Computed values

Within optB88-vdW, CaLaYAg(110) surface in P4mm, tetragonal (10.2-Å-thick slab) is found to have a density of states within about 0.2 eV of the Fermi energy of 1.171 states/eV per atom.